Na2MgGeTe4 (I-42m) / TASK / TASK-calculated energy separation between the lowest direct gap and the fundamental gap 0.00 eV
In2Ga4O9 (P-3c1) / TASK / TASK-calculated energy separation between the lowest direct gap and the fundamental gap 0.06 eV
Ag$_{2}$AlBSe$_{4}$ (#82) / TASK / TASK-calculated energy separation between the lowest direct gap and the fundamental gap 0.04 eV
lithium zirconium phosphide (Li$_{2}$ZrP$_{2}$) (#164) / TASK / TASK-calculated energy separation between the lowest direct gap and the fundamental gap 0.84 eV
BaZrN2 (P4/nmm) / TASK / TASK-calculated energy separation between the lowest direct gap and the fundamental gap 0.00 eV
delafossite copper gallium oxide (#166) / TASK / TASK-calculated energy separation between the lowest direct gap and the fundamental gap 0.78 eV
Cu2MgGeSeS3 (Cm) / TASK / TASK-calculated energy separation between the lowest direct gap and the fundamental gap 0.00 eV
BLiSi (#186) / TASK / TASK-calculated energy separation between the lowest direct gap and the fundamental gap 0.79 eV
HgTi(AsO4)2 (C2/m) / TASK / TASK-calculated energy separation between the lowest direct gap and the fundamental gap 0.00 eV
Ga$_{2}$GeTe (#122) / TASK / TASK-calculated energy separation between the lowest direct gap and the fundamental gap 0.00 eV
K$_{4}$O$_{5}$Te (#79) / TASK / TASK-calculated energy separation between the lowest direct gap and the fundamental gap 0.04 eV
ordered Mg$_{0.5}$Zn$_{0.5}$SnSb$_{2}$ (#82) / TASK / TASK-calculated energy separation between the lowest direct gap and the fundamental gap 0.00 eV
scandium indium sulfide (ScInS$_{3}$) (#36) / TASK / TASK-calculated energy separation between the lowest direct gap and the fundamental gap 0.05 eV
orthorhombic strontium stannate (#62) / TASK / TASK-calculated energy separation between the lowest direct gap and the fundamental gap 0.04 eV
PtS$_{2}$ (platinum(IV) sulfide) (#166) / TASK / TASK-calculated energy separation between the lowest direct gap and the fundamental gap 0.18 eV
defect chalcopyrite cadmium indium telluride / TASK / TASK-calculated energy separation between the lowest direct gap and the fundamental gap 0.00 eV